DFT results

SevenNet-0 (machine-learned potential) run on NaCuC₂ [P4/mmm, tetragonal] finished: C44 = 3.31 GPa, Poisson's ratio (Hill) = 0.300
PET-OMat-S (machine-learned potential) run on ZrNi3Ge2 [P63/mmc] finished: C44 = 63.43 GPa, Poisson's ratio (Hill) = 0.336, isotropic aggregate V_P = 5.338 km/s, v_t (polycrystal) = 2.655 km/s, elastic Debye temperature θ_D = 368.6 K
PET-OMat-S (machine-learned potential) run on RhCo₄ [I4/m, tetragonal] finished: C44 = 126.3 GPa, Poisson's ratio (Hill) = 0.255, isotropic aggregate V_P = 5.124 km/s, v_t (polycrystal) = 2.937 km/s, elastic Debye temperature θ_D = 428.3 K
MACE-MPA-0 (machine-learned potential) run on Ti4CrS4 [I4/m] finished: C44 = 60.55 GPa, Poisson's ratio (Hill) = 0.308, isotropic aggregate V_P = 6.352 km/s, v_t (polycrystal) = 3.346 km/s, elastic Debye temperature θ_D = 441.7 K